Relaxed structures from a DFT study of the etch step (*N)SnF3 + HF(g) + H2O(g) → *NH + H2O(g) + SnF4(g) (HF breaking the last Sn-N back bond, with H2O as the proton's relay; once the site has reacted with 2 HF; Sn in place of the reacting Si atom; the site also has a dative bond to *NH; the site also has a dative bond to *NH2) on β-Si3N4(0001) with 6.0 NH2 and 6.0 NH per nm²

They can include metastable forms, forms that only their symmetry keeps from distorting, and reference structures, such as a clean host or a free molecule. Many lattices were held, and may come from another functional. Learned potentials proposed many of the starting structures, and made any amorphous part.

A slab (4 F, 48 H, 68 N, 1 O, 44 Si and 1 Sn atoms), relaxed in r2SCAN+rVV10 with the first 60 atoms held:
166
Lattice="13.1581 0 0 -6.5791 11.3953 0 0 0 25" pbc="T T F"
H 10.907 0.976 6
H 6.859 1.361 6
H 1.971 1.461 6
H 4.328 4.775 6
H 0.28 5.159 6
H 8.55 5.26 6
H -2.251 8.573 6
H 6.859 8.958 6
H 1.971 9.058 6
H 4.546 1.866 6.36
H -0.657 2.727 6.36
H 9.269 3.005 6.359
H -2.033 5.664 6.36
H 5.922 6.525 6.36
H 2.689 6.803 6.359
H 4.546 9.463 6.36
H -0.657 10.323 6.36
H -3.89 10.602 6.359
N 8.772 0 7.197
Si 10.487 0.212 7.197
Si 7.731 1.379 7.197
Si 1.52 2.207 7.197
N -0.203 2.392 7.197
N 4.609 2.426 7.197
N 8.752 2.779 7.197
N 2.193 3.798 7.197
Si 3.908 4.011 7.197
Si 1.152 5.177 7.197
Si 8.099 6.006 7.197
N -1.97 6.225 7.197
N 6.376 6.191 7.197
N 2.173 6.577 7.197
N -4.386 7.597 7.197
Si -2.672 7.809 7.197
Si 7.731 8.975 7.197
Si 1.52 9.804 7.197
N -0.203 9.989 7.197
N 4.609 10.023 7.197
N -4.406 10.375 7.197
N 4.386 0 8.649
N 10.985 1.02 8.649
N 1.97 1.372 8.649
N 6.783 1.406 8.649
Si 5.059 1.591 8.649
Si -1.152 2.42 8.649
Si 9.251 3.586 8.649
N -2.193 3.799 8.649
N 4.406 4.818 8.649
N 0.203 5.205 8.649
N 8.549 5.171 8.649
Si -1.52 5.389 8.649
Si 5.427 6.218 8.649
Si 2.672 7.384 8.649
N 4.386 7.597 8.649
N -2.173 8.617 8.649
N 1.97 8.969 8.649
N 6.782 9.003 8.649
Si 5.059 9.188 8.649
Si -1.152 10.017 8.649
Si -3.908 11.183 8.649
N 8.783 0.004 10.114
Si 10.499 0.198 10.108
Si 7.745 1.384 10.095
Si 1.493 2.216 10.109
N -0.233 2.4 10.129
N 4.599 2.408 10.094
N 8.754 2.789 10.089
Si 3.915 4.003 10.097
Si 1.154 5.186 10.115
Si 8.081 6.007 10.098
N -1.94 6.232 10.083
N 6.361 6.189 10.084
N 2.176 6.581 10.091
N 8.778 7.584 10.106
Si -2.665 7.805 10.102
Si 7.737 8.96 10.102
Si 1.51 9.808 10.104
N -0.215 9.998 10.091
N 4.633 10.021 10.096
N -4.377 10.354 10.085
N 2.195 3.779 10.16
N 6.808 1.422 11.546
Si 5.103 1.6 11.548
Si -1.263 2.463 11.535
Si 9.197 3.625 11.544
N 4.402 4.816 11.541
Si -1.5 5.419 11.545
Si 5.413 6.224 11.537
Si 2.673 7.419 11.54
N -2.182 8.615 11.549
N 1.95 8.983 11.549
Si 5.093 9.172 11.547
N 4.407 0.02 11.631
H 0.857 0.723 11.634
N 11.009 0.992 11.588
N 1.763 1.217 11.593
N 10.908 3.852 11.574
N 0.225 5.183 11.578
N 8.479 5.175 11.554
N 4.388 7.601 11.573
N 6.808 9 11.554
Si -1.152 9.995 11.558
Si -3.845 11.089 11.558
N 4.585 2.48 12.91
N 8.738 2.729 12.925
N 6.39 6.225 12.934
N -2.013 6.278 12.909
N 2.209 6.55 12.92
N -0.17 9.994 12.945
N 4.556 10.013 12.924
N -4.366 10.26 12.924
Si 10.457 0.161 13.044
Si 7.728 1.349 13.018
Si 3.884 4.025 12.977
Si 8.084 6.011 13.024
Si -2.706 7.838 13.035
Si 1.524 9.785 13.047
N -0.479 2.608 13.116
Si 1.176 5.22 13.061
N 8.758 7.571 13.108
Si 7.721 8.941 13.061
N 2.182 11.383 13.112
N 2.225 3.87 13.277
H -0.551 3.582 13.461
H 4.287 1.837 13.645
H -2.365 5.657 13.636
H -0.53 10.636 13.649
H 9.395 2.856 13.687
H 5.908 6.741 13.677
H 2.812 6.798 13.712
H 4.572 9.414 13.746
Sn 1.466 2.038 13.802
H -1.131 2.105 13.765
H -3.954 10.609 13.783
F 0.445 0.415 14.292
N 6.766 1.27 14.438
N 0.129 5.172 14.414
N 8.632 5.19 14.439
N 10.925 0.958 14.508
H 5.58 4.706 14.471
N 4.563 4.779 14.484
N -2.252 8.54 14.519
N 1.84 9.01 14.535
N 6.896 9.035 14.543
F 3.035 1.054 14.575
H -0.522 5.92 14.596
H 4.386 5.858 14.643
H 6.133 2.004 14.71
H 8.251 4.288 14.684
F 4.375 7.282 14.707
H 1.265 8.19 14.693
H -1.343 8.942 14.677
H 2.787 8.755 14.805
H 6.61 9.971 14.799
H 11.792 0.648 14.939
H 6.22 8.348 14.858
H -2.958 8.904 15.14
H 7.153 0.778 15.232
H 10.194 1.047 15.201
H 0.459 4.697 15.246
H 4.196 4.227 15.291
H 8.716 5.786 15.253
F 1.03 2.718 15.639
H 3.729 2.13 16.183
H 2.608 3.089 16.422
O 3.582 3.035 16.492

A slab (3 F, 45 H, 68 N, 44 Si and 1 Sn atoms), relaxed in r2SCAN+rVV10 with the first 60 atoms held:
161
Lattice="13.1581 0 0 -6.5791 11.3953 0 0 0 25" pbc="T T F"
H 10.907 0.976 6
H 6.859 1.361 6
H 1.971 1.461 6
H 4.328 4.775 6
H 0.28 5.159 6
H 8.55 5.26 6
H -2.251 8.573 6
H 6.859 8.958 6
H 1.971 9.058 6
H 4.546 1.866 6.36
H -0.657 2.727 6.36
H 9.269 3.005 6.359
H -2.033 5.664 6.36
H 5.922 6.525 6.36
H 2.689 6.803 6.359
H 4.546 9.463 6.36
H -0.657 10.323 6.36
H -3.89 10.602 6.359
N 8.772 0 7.197
Si 10.487 0.212 7.197
Si 7.731 1.379 7.197
Si 1.52 2.207 7.197
N -0.203 2.392 7.197
N 4.609 2.426 7.197
N 8.752 2.779 7.197
N 2.193 3.798 7.197
Si 3.908 4.011 7.197
Si 1.152 5.177 7.197
Si 8.099 6.006 7.197
N -1.97 6.225 7.197
N 6.376 6.191 7.197
N 2.173 6.577 7.197
N -4.386 7.597 7.197
Si -2.672 7.809 7.197
Si 7.731 8.975 7.197
Si 1.52 9.804 7.197
N -0.203 9.989 7.197
N 4.609 10.023 7.197
N -4.406 10.375 7.197
N 4.386 0 8.649
N 10.985 1.02 8.649
N 1.97 1.372 8.649
N 6.783 1.406 8.649
Si 5.059 1.591 8.649
Si -1.152 2.42 8.649
Si 9.251 3.586 8.649
N -2.193 3.799 8.649
N 4.406 4.818 8.649
N 0.203 5.205 8.649
N 8.549 5.171 8.649
Si -1.52 5.389 8.649
Si 5.427 6.218 8.649
Si 2.672 7.384 8.649
N 4.386 7.597 8.649
N -2.173 8.617 8.649
N 1.97 8.969 8.649
N 6.782 9.003 8.649
Si 5.059 9.188 8.649
Si -1.152 10.017 8.649
Si -3.908 11.183 8.649
N 8.782 0.002 10.115
Si 10.497 0.201 10.107
Si 7.743 1.384 10.095
Si 1.497 2.217 10.111
N -0.23 2.4 10.125
N 4.601 2.409 10.092
N 8.754 2.79 10.087
Si 3.918 4.003 10.107
Si 1.157 5.185 10.113
Si 8.077 6.008 10.097
N -1.944 6.234 10.081
N 6.357 6.192 10.09
N 2.179 6.586 10.095
N 8.776 7.585 10.111
Si -2.666 7.806 10.1
Si 7.74 8.961 10.095
Si 1.512 9.806 10.103
N -0.212 9.99 10.088
N 4.628 10.017 10.1
N -4.374 10.35 10.083
N 2.196 3.781 10.152
N 6.811 1.419 11.545
Si -1.259 2.468 11.529
Si 9.203 3.625 11.539
Si -1.5 5.423 11.541
N -2.186 8.616 11.547
N 6.808 8.994 11.55
Si -1.153 9.998 11.549
Si -3.836 11.099 11.549
N 4.414 0.021 11.618
H 0.858 0.722 11.633
N 10.995 1.008 11.578
N 1.766 1.211 11.587
Si 5.103 1.607 11.55
N 10.911 3.857 11.571
N 4.4 4.81 11.551
N 0.22 5.189 11.569
N 8.493 5.182 11.55
Si 5.412 6.204 11.552
Si 2.672 7.414 11.552
N 4.391 7.595 11.626
N 1.961 8.984 11.552
Si 5.09 9.173 11.55
N 4.588 2.478 12.908
N 8.739 2.733 12.917
N 6.412 6.212 12.935
N -2.008 6.282 12.911
N 2.181 6.556 12.937
N -0.159 9.992 12.924
N 4.597 10.05 12.921
N -4.335 10.248 12.915
Si 10.462 0.183 13.04
Si 7.725 1.359 13.02
Si 3.906 4.038 13.033
Si 8.104 6.004 13.024
Si -2.691 7.842 13.04
Si 7.738 8.942 13.024
Si 1.532 9.8 13.038
N -0.476 2.598 13.105
Si 1.169 5.191 13.05
N 8.766 7.577 13.142
N 2.187 11.392 13.124
N 2.218 3.852 13.24
H -0.551 3.57 13.458
H -2.331 5.655 13.644
H 2.927 6.525 13.633
H 4.306 1.84 13.653
H 9.35 2.916 13.705
H 6.002 6.781 13.671
H -0.542 10.577 13.663
Sn 1.47 2.045 13.827
H -1.125 2.094 13.751
H 4.801 9.54 13.774
H -4.059 10.712 13.776
F 0.445 0.381 14.257
N 6.78 1.299 14.444
N 4.386 4.913 14.444
N 0.126 5.14 14.409
N 8.649 5.18 14.439
N 10.933 0.95 14.515
N -2.185 8.493 14.54
N 1.876 9.048 14.535
N 6.773 8.972 14.461
F 3.022 1.035 14.555
H -0.497 5.902 14.625
H 1.678 8.06 14.617
H -1.207 8.728 14.641
H 6.103 2.002 14.693
H 8.193 4.325 14.724
H 5.369 5.015 14.654
H 6.621 9.927 14.779
H 11.807 0.673 14.951
H -2.753 9.197 14.989
H 2.739 9.272 15.009
H 7.12 0.77 15.233
H 10.206 1.124 15.194
H 0.449 4.623 15.221
H 8.842 5.777 15.232
H 7.205 8.448 15.214
H 3.858 4.653 15.268
F 0.972 2.696 15.627

A slab (4 F, 48 H, 68 N, 1 O, 44 Si and 1 Sn atoms), relaxed in r2SCAN+rVV10 with the first 60 atoms held:
166
Lattice="13.1581 0 0 -6.5791 11.3953 0 0 0 25" pbc="T T F"
H 10.907 0.976 6
H 6.859 1.361 6
H 1.971 1.461 6
H 4.328 4.775 6
H 0.28 5.159 6
H 8.55 5.26 6
H -2.251 8.573 6
H 6.859 8.958 6
H 1.971 9.058 6
H 4.546 1.866 6.36
H -0.657 2.727 6.36
H 9.269 3.005 6.359
H -2.033 5.664 6.36
H 5.922 6.525 6.36
H 2.689 6.803 6.359
H 4.546 9.463 6.36
H -0.657 10.323 6.36
H -3.89 10.602 6.359
N 8.772 0 7.197
Si 10.487 0.212 7.197
Si 7.731 1.379 7.197
Si 1.52 2.207 7.197
N -0.203 2.392 7.197
N 4.609 2.426 7.197
N 8.752 2.779 7.197
N 2.193 3.798 7.197
Si 3.908 4.011 7.197
Si 1.152 5.177 7.197
Si 8.099 6.006 7.197
N -1.97 6.225 7.197
N 6.376 6.191 7.197
N 2.173 6.577 7.197
N -4.386 7.597 7.197
Si -2.672 7.809 7.197
Si 7.731 8.975 7.197
Si 1.52 9.804 7.197
N -0.203 9.989 7.197
N 4.609 10.023 7.197
N -4.406 10.375 7.197
N 4.386 0 8.649
N 10.985 1.02 8.649
N 1.97 1.372 8.649
N 6.783 1.406 8.649
Si 5.059 1.591 8.649
Si -1.152 2.42 8.649
Si 9.251 3.586 8.649
N -2.193 3.799 8.649
N 4.406 4.818 8.649
N 0.203 5.205 8.649
N 8.549 5.171 8.649
Si -1.52 5.389 8.649
Si 5.427 6.218 8.649
Si 2.672 7.384 8.649
N 4.386 7.597 8.649
N -2.173 8.617 8.649
N 1.97 8.969 8.649
N 6.782 9.003 8.649
Si 5.059 9.188 8.649
Si -1.152 10.017 8.649
Si -3.908 11.183 8.649
N 8.785 0.005 10.114
Si 10.5 0.201 10.109
Si 7.744 1.385 10.096
Si 1.497 2.22 10.109
N -0.23 2.401 10.126
N 4.599 2.404 10.092
N 8.751 2.794 10.09
Si 3.921 4.004 10.116
Si 1.157 5.184 10.115
Si 8.075 6.005 10.102
N -1.943 6.229 10.083
N 6.358 6.195 10.09
N 2.174 6.584 10.092
N 8.777 7.586 10.125
Si -2.661 7.802 10.105
Si 7.742 8.962 10.086
Si 1.513 9.81 10.103
N -0.213 9.989 10.089
N 4.635 10.022 10.093
N -4.377 10.352 10.078
N 2.198 3.781 10.153
N 6.811 1.415 11.545
Si 5.102 1.596 11.546
Si -1.258 2.463 11.532
Si 9.199 3.629 11.544
Si -1.494 5.414 11.543
Si 2.67 7.42 11.54
N 6.804 9.012 11.545
Si 5.075 9.171 11.543
Si -3.836 11.106 11.536
N 4.414 0.008 11.614
H 0.859 0.732 11.643
N 11.018 0.988 11.588
N 1.77 1.216 11.587
N 10.909 3.851 11.566
N 4.409 4.799 11.564
N 0.227 5.191 11.577
N 8.483 5.187 11.565
Si 5.403 6.206 11.551
N 4.385 7.599 11.581
N -2.172 8.598 11.558
N 1.957 8.989 11.55
Si -1.149 9.988 11.553
N 4.568 2.45 12.897
N 8.743 2.727 12.919
N -2.015 6.26 12.914
N 6.403 6.28 12.93
N 2.195 6.566 12.928
N -0.164 9.999 12.936
N 4.577 10.014 12.935
N -4.331 10.24 12.894
Si 10.466 0.164 13.047
Si 7.729 1.351 13.02
Si 8.079 6.004 13.042
Si 7.769 8.924 12.968
Si 1.525 9.792 13.046
N -0.471 2.613 13.103
Si 3.929 4.021 13.069
Si 1.186 5.208 13.061
Si -2.671 7.827 13.057
N 2.19 11.384 13.118
N 8.775 7.572 13.185
N 2.233 3.872 13.256
H -0.544 3.586 13.449
H -2.35 5.633 13.643
H -0.534 10.625 13.649
H 4.374 1.834 13.683
H 9.39 2.864 13.688
H 5.884 6.693 13.71
H 2.831 6.756 13.7
H 4.411 9.341 13.695
H -3.822 10.508 13.729
H -1.114 2.115 13.758
Sn 1.481 2.066 13.817
F 0.432 0.391 14.185
N 6.774 1.289 14.442
N 0.145 5.162 14.42
N 8.612 5.164 14.448
N 10.917 0.969 14.512
N 4.553 4.642 14.534
N -2.177 8.523 14.527
N 1.841 9.024 14.54
N 6.821 9.121 14.487
H 6.546 10.113 14.502
F 2.988 1.014 14.62
H 5.542 4.847 14.56
H -0.502 5.908 14.624
H -1.231 8.856 14.633
H 6.153 2.033 14.724
H 8.196 4.273 14.681
F 4.698 7.85 14.745
H 1.347 8.148 14.663
H 5.902 8.505 14.654
H 2.794 8.877 14.864
H 11.783 0.693 14.964
H 4.061 5.367 15.038
H -2.82 9.009 15.14
H 7.143 0.772 15.227
H 10.175 1.073 15.19
H 0.47 4.657 15.238
H 8.717 5.743 15.272
H 7.472 9.03 15.272
F 0.928 2.637 15.623
H -4.099 11.128 15.776
O -4.18 10.24 16.176
H -3.997 10.369 17.11

A slab (3 F, 45 H, 68 N, 44 Si and 1 Sn atoms), relaxed in r2SCAN+rVV10 with the first 60 atoms held:
161
Lattice="13.1581 0 0 -6.5791 11.3953 0 0 0 25" pbc="T T F"
H 10.907 0.976 6
H 6.859 1.361 6
H 1.971 1.461 6
H 4.328 4.775 6
H 0.28 5.159 6
H 8.55 5.26 6
H -2.251 8.573 6
H 6.859 8.958 6
H 1.971 9.058 6
H 4.546 1.866 6.36
H -0.657 2.727 6.36
H 9.269 3.005 6.359
H -2.033 5.664 6.36
H 5.922 6.525 6.36
H 2.689 6.803 6.359
H 4.546 9.463 6.36
H -0.657 10.323 6.36
H -3.89 10.602 6.359
N 8.772 0 7.197
Si 10.487 0.212 7.197
Si 7.731 1.379 7.197
Si 1.52 2.207 7.197
N -0.203 2.392 7.197
N 4.609 2.426 7.197
N 8.752 2.779 7.197
N 2.193 3.798 7.197
Si 3.908 4.011 7.197
Si 1.152 5.177 7.197
Si 8.099 6.006 7.197
N -1.97 6.225 7.197
N 6.376 6.191 7.197
N 2.173 6.577 7.197
N -4.386 7.597 7.197
Si -2.672 7.809 7.197
Si 7.731 8.975 7.197
Si 1.52 9.804 7.197
N -0.203 9.989 7.197
N 4.609 10.023 7.197
N -4.406 10.375 7.197
N 4.386 0 8.649
N 10.985 1.02 8.649
N 1.97 1.372 8.649
N 6.783 1.406 8.649
Si 5.059 1.591 8.649
Si -1.152 2.42 8.649
Si 9.251 3.586 8.649
N -2.193 3.799 8.649
N 4.406 4.818 8.649
N 0.203 5.205 8.649
N 8.549 5.171 8.649
Si -1.52 5.389 8.649
Si 5.427 6.218 8.649
Si 2.672 7.384 8.649
N 4.386 7.597 8.649
N -2.173 8.617 8.649
N 1.97 8.969 8.649
N 6.782 9.003 8.649
Si 5.059 9.188 8.649
Si -1.152 10.017 8.649
Si -3.908 11.183 8.649
N 8.782 0.002 10.116
Si 10.497 0.201 10.107
Si 7.743 1.383 10.096
Si 1.497 2.217 10.111
N -0.23 2.4 10.125
N 4.602 2.409 10.092
N 8.754 2.79 10.087
Si 3.918 4.003 10.108
Si 1.157 5.185 10.113
Si 8.077 6.008 10.097
N -1.944 6.234 10.08
N 6.357 6.192 10.089
N 2.18 6.585 10.094
N 8.775 7.585 10.113
Si -2.667 7.806 10.1
Si 7.74 8.961 10.095
Si 1.511 9.806 10.103
N -0.213 9.99 10.088
N 4.629 10.017 10.099
N -4.374 10.35 10.083
N 2.196 3.78 10.152
N 6.811 1.419 11.546
Si -1.259 2.468 11.529
Si 9.204 3.625 11.539
Si -1.5 5.423 11.541
N -2.186 8.616 11.547
N 6.808 8.997 11.549
Si 5.09 9.172 11.55
Si -1.153 9.998 11.549
Si -3.836 11.099 11.549
N 4.413 0.022 11.619
H 0.858 0.723 11.634
N 10.996 1.007 11.578
N 1.766 1.211 11.587
Si 5.103 1.608 11.551
N 10.911 3.857 11.57
N 4.4 4.81 11.551
N 0.22 5.19 11.569
N 8.493 5.181 11.55
Si 5.412 6.204 11.551
Si 2.672 7.414 11.552
N 4.391 7.596 11.626
N 1.96 8.983 11.552
N 4.59 2.479 12.909
N 8.74 2.731 12.917
N 6.414 6.215 12.933
N -2.008 6.282 12.91
N 2.18 6.556 12.938
N -0.16 9.993 12.925
N 4.597 10.05 12.919
N -4.337 10.249 12.915
Si 10.461 0.183 13.04
Si 7.725 1.359 13.02
Si 3.905 4.039 13.034
Si 1.168 5.192 13.05
Si 8.105 6.004 13.024
Si -2.691 7.842 13.04
Si 7.737 8.942 13.024
Si 1.531 9.799 13.038
N -0.475 2.599 13.105
N 8.767 7.577 13.144
N 2.187 11.392 13.126
N 2.217 3.852 13.24
H -0.551 3.57 13.457
H -2.326 5.655 13.645
H 2.927 6.526 13.633
H 4.307 1.842 13.655
H 9.355 2.91 13.702
H 6.007 6.789 13.667
H -0.54 10.582 13.662
Sn 1.47 2.044 13.828
H -1.124 2.096 13.751
H 4.772 9.527 13.77
H -4.049 10.706 13.776
F 0.444 0.381 14.257
N 6.779 1.299 14.445
N 4.384 4.917 14.444
N 0.127 5.142 14.41
N 8.65 5.177 14.437
N 10.931 0.95 14.514
N -2.185 8.494 14.539
N 1.878 9.049 14.535
N 6.769 8.962 14.458
F 3.022 1.036 14.559
H -0.493 5.907 14.628
H 1.686 8.062 14.629
H -1.21 8.742 14.641
H 6.108 2.007 14.694
H 8.199 4.319 14.718
H 5.367 5.024 14.65
H 6.602 9.912 14.782
H 11.808 0.676 14.947
H -2.764 9.183 14.998
H 2.723 9.294 15.03
H 7.126 0.78 15.237
H 10.206 1.118 15.196
H 0.448 4.622 15.22
H 8.839 5.773 15.233
H 7.2 8.436 15.209
H 3.861 4.656 15.272
F 0.97 2.696 15.627

A slab (4 F, 48 H, 68 N, 1 O, 44 Si and 1 Sn atoms), relaxed in r2SCAN+rVV10 with the first 60 atoms held:
166
Lattice="13.1581 0 0 -6.5791 11.3953 0 0 0 25" pbc="T T F"
H 10.907 0.976 6
H 6.859 1.361 6
H 1.971 1.461 6
H 4.328 4.775 6
H 0.28 5.159 6
H 8.55 5.26 6
H -2.251 8.573 6
H 6.859 8.958 6
H 1.971 9.058 6
H 4.546 1.866 6.36
H -0.657 2.727 6.36
H 9.269 3.005 6.359
H -2.033 5.664 6.36
H 5.922 6.525 6.36
H 2.689 6.803 6.359
H 4.546 9.463 6.36
H -0.657 10.323 6.36
H -3.89 10.602 6.359
N 8.772 0 7.197
Si 10.487 0.212 7.197
Si 7.731 1.379 7.197
Si 1.52 2.207 7.197
N -0.203 2.392 7.197
N 4.609 2.426 7.197
N 8.752 2.779 7.197
N 2.193 3.798 7.197
Si 3.908 4.011 7.197
Si 1.152 5.177 7.197
Si 8.099 6.006 7.197
N -1.97 6.225 7.197
N 6.376 6.191 7.197
N 2.173 6.577 7.197
N -4.386 7.597 7.197
Si -2.672 7.809 7.197
Si 7.731 8.975 7.197
Si 1.52 9.804 7.197
N -0.203 9.989 7.197
N 4.609 10.023 7.197
N -4.406 10.375 7.197
N 4.386 0 8.649
N 10.985 1.02 8.649
N 1.97 1.372 8.649
N 6.783 1.406 8.649
Si 5.059 1.591 8.649
Si -1.152 2.42 8.649
Si 9.251 3.586 8.649
N -2.193 3.799 8.649
N 4.406 4.818 8.649
N 0.203 5.205 8.649
N 8.549 5.171 8.649
Si -1.52 5.389 8.649
Si 5.427 6.218 8.649
Si 2.672 7.384 8.649
N 4.386 7.597 8.649
N -2.173 8.617 8.649
N 1.97 8.969 8.649
N 6.782 9.003 8.649
Si 5.059 9.188 8.649
Si -1.152 10.017 8.649
Si -3.908 11.183 8.649
N 8.785 0.003 10.113
Si 10.499 0.201 10.108
Si 7.745 1.384 10.095
Si 1.498 2.22 10.11
N -0.229 2.4 10.126
N 4.602 2.408 10.091
N 8.754 2.792 10.088
Si 3.921 4.005 10.114
Si 1.157 5.184 10.115
Si 8.075 6.003 10.101
N -1.943 6.229 10.085
N 6.357 6.198 10.093
N 2.175 6.585 10.092
N 8.776 7.584 10.121
Si -2.662 7.802 10.102
Si 7.741 8.959 10.084
Si 1.512 9.807 10.104
N -0.214 9.99 10.088
N 4.634 10.021 10.094
N -4.376 10.348 10.08
N 2.198 3.782 10.152
N 6.814 1.415 11.544
Si 5.106 1.604 11.547
Si -1.253 2.461 11.535
Si 9.204 3.624 11.543
Si -1.495 5.415 11.546
Si 2.662 7.416 11.549
N 6.799 9 11.54
Si 5.07 9.173 11.546
Si -3.835 11.107 11.538
N 4.413 0.017 11.611
H 0.857 0.727 11.629
N 11.015 0.991 11.584
N 1.767 1.212 11.585
N 10.914 3.85 11.574
N 4.408 4.806 11.559
N 0.225 5.188 11.574
N 8.489 5.182 11.56
Si 5.402 6.212 11.553
N 4.38 7.601 11.599
N -2.183 8.608 11.553
N 1.951 8.985 11.552
Si -1.153 9.995 11.55
N 4.59 2.468 12.9
N 8.75 2.719 12.916
N -2.011 6.267 12.919
N 6.404 6.264 12.931
N 2.186 6.557 12.933
N -0.172 10.001 12.932
N 4.588 10.026 12.935
N -4.338 10.248 12.903
Si 10.461 0.169 13.042
Si 7.73 1.348 13.019
Si 8.084 5.993 13.041
Si -2.677 7.829 13.048
Si 7.771 8.923 12.955
Si 1.517 9.79 13.049
N -0.466 2.59 13.11
Si 3.923 4.033 13.054
Si 1.182 5.194 13.056
N 2.188 11.379 13.117
N 2.23 3.854 13.241
N 8.771 7.57 13.163
H -0.534 3.564 13.462
H -2.364 5.645 13.646
H 4.344 1.838 13.662
H 9.392 2.865 13.688
H 2.877 6.648 13.679
H 5.891 6.601 13.742
H 4.393 9.374 13.704
H -0.544 10.616 13.653
H -1.122 2.094 13.758
Sn 1.485 2.052 13.829
H -4.009 10.686 13.76
F 0.44 0.382 14.28
N 6.777 1.286 14.44
N 0.138 5.133 14.413
N 8.624 5.151 14.442
F 3.015 0.992 14.53
N 10.915 0.975 14.506
N 4.42 4.83 14.48
N -2.172 8.498 14.537
N 1.822 9.021 14.541
N 6.868 9.118 14.509
H 8.187 4.253 14.607
H -0.513 5.873 14.621
H 1.386 8.109 14.623
H 5.878 8.676 14.627
H -1.203 8.773 14.623
H 6.14 2.019 14.708
H 6.794 10.137 14.666
H 5.371 4.976 14.784
F 4.624 8.058 14.92
H 2.774 8.918 14.887
H 11.766 0.669 14.968
H -2.757 9.162 15.023
H 7.139 0.77 15.23
H 10.172 1.111 15.177
H 0.46 4.619 15.227
H 3.781 4.789 15.261
H 8.516 5.724 15.273
H 7.411 8.692 15.263
F 0.996 2.679 15.634
H 5.582 7.17 15.91
O 6.402 6.742 16.265
H 6.226 6.577 17.195

A slab (3 F, 45 H, 68 N, 44 Si and 1 Sn atoms), relaxed in r2SCAN+rVV10 with the first 60 atoms held:
161
Lattice="13.1581 0 0 -6.5791 11.3953 0 0 0 25" pbc="T T F"
H 10.907 0.976 6
H 6.859 1.361 6
H 1.971 1.461 6
H 4.328 4.775 6
H 0.28 5.159 6
H 8.55 5.26 6
H -2.251 8.573 6
H 6.859 8.958 6
H 1.971 9.058 6
H 4.546 1.866 6.36
H -0.657 2.727 6.36
H 9.269 3.005 6.359
H -2.033 5.664 6.36
H 5.922 6.525 6.36
H 2.689 6.803 6.359
H 4.546 9.463 6.36
H -0.657 10.323 6.36
H -3.89 10.602 6.359
N 8.772 0 7.197
Si 10.487 0.212 7.197
Si 7.731 1.379 7.197
Si 1.52 2.207 7.197
N -0.203 2.392 7.197
N 4.609 2.426 7.197
N 8.752 2.779 7.197
N 2.193 3.798 7.197
Si 3.908 4.011 7.197
Si 1.152 5.177 7.197
Si 8.099 6.006 7.197
N -1.97 6.225 7.197
N 6.376 6.191 7.197
N 2.173 6.577 7.197
N -4.386 7.597 7.197
Si -2.672 7.809 7.197
Si 7.731 8.975 7.197
Si 1.52 9.804 7.197
N -0.203 9.989 7.197
N 4.609 10.023 7.197
N -4.406 10.375 7.197
N 4.386 0 8.649
N 10.985 1.02 8.649
N 1.97 1.372 8.649
N 6.783 1.406 8.649
Si 5.059 1.591 8.649
Si -1.152 2.42 8.649
Si 9.251 3.586 8.649
N -2.193 3.799 8.649
N 4.406 4.818 8.649
N 0.203 5.205 8.649
N 8.549 5.171 8.649
Si -1.52 5.389 8.649
Si 5.427 6.218 8.649
Si 2.672 7.384 8.649
N 4.386 7.597 8.649
N -2.173 8.617 8.649
N 1.97 8.969 8.649
N 6.782 9.003 8.649
Si 5.059 9.188 8.649
Si -1.152 10.017 8.649
Si -3.908 11.183 8.649
N 8.782 0.001 10.116
Si 10.496 0.201 10.107
Si 7.743 1.384 10.096
Si 1.497 2.216 10.111
N -0.23 2.4 10.125
N 4.602 2.409 10.092
N 8.754 2.79 10.087
Si 3.918 4.003 10.107
Si 1.157 5.185 10.113
Si 8.077 6.008 10.097
N -1.944 6.234 10.081
N 6.357 6.192 10.09
N 2.18 6.586 10.095
N 8.775 7.585 10.112
Si -2.667 7.806 10.1
Si 7.739 8.961 10.095
Si 1.512 9.806 10.103
N -0.212 9.99 10.088
N 4.628 10.017 10.099
N -4.373 10.349 10.083
N 2.196 3.78 10.152
N 6.811 1.419 11.546
Si -1.259 2.468 11.529
Si 9.204 3.625 11.539
N 8.494 5.181 11.55
Si -1.5 5.423 11.541
N -2.187 8.617 11.546
N 6.807 8.995 11.549
Si -1.153 9.998 11.548
Si -3.836 11.099 11.549
N 4.414 0.022 11.618
H 0.858 0.723 11.633
N 10.995 1.008 11.578
N 1.766 1.211 11.587
Si 5.104 1.608 11.551
N 10.911 3.858 11.572
N 4.399 4.81 11.551
N 0.22 5.19 11.569
Si 5.412 6.204 11.551
Si 2.672 7.414 11.552
N 4.391 7.595 11.627
N 1.96 8.984 11.552
Si 5.089 9.172 11.55
N 4.59 2.479 12.909
N 8.739 2.732 12.917
N 6.414 6.21 12.934
N -2.005 6.284 12.911
N 2.179 6.556 12.938
N -0.16 9.993 12.923
N 4.598 10.05 12.92
N -4.336 10.248 12.915
Si 10.461 0.183 13.04
Si 7.725 1.359 13.021
Si 3.906 4.038 13.034
Si 8.105 6.003 13.023
Si -2.691 7.843 13.039
Si 7.737 8.941 13.023
Si 1.531 9.8 13.038
N -0.475 2.598 13.105
Si 1.169 5.191 13.051
N 8.766 7.577 13.141
N 2.187 11.392 13.125
N 2.218 3.852 13.24
H -0.55 3.569 13.458
H -2.328 5.657 13.645
H 2.927 6.526 13.633
H 4.308 1.842 13.654
H 9.356 2.909 13.702
H 6.003 6.777 13.671
H -0.544 10.574 13.664
Sn 1.47 2.044 13.827
H -1.125 2.095 13.751
H 4.792 9.535 13.772
H -4.061 10.712 13.777
F 0.444 0.38 14.258
N 6.781 1.301 14.446
N 4.389 4.915 14.444
N 0.127 5.138 14.41
N 8.653 5.18 14.436
N 10.93 0.951 14.514
N -2.185 8.493 14.539
N 1.875 9.05 14.535
N 6.771 8.966 14.46
F 3.023 1.032 14.552
H -0.496 5.9 14.628
H 1.692 8.06 14.621
H -1.204 8.718 14.642
H 6.107 2.006 14.698
H 8.203 4.321 14.719
H 5.372 5.014 14.651
H 6.618 9.917 14.787
H 11.807 0.676 14.948
H -2.745 9.207 14.982
H 2.722 9.297 15.026
H 7.116 0.766 15.233
H 10.205 1.119 15.196
H 0.448 4.617 15.22
H 8.843 5.776 15.231
H 7.197 8.431 15.208
H 3.862 4.659 15.271
F 0.972 2.694 15.626
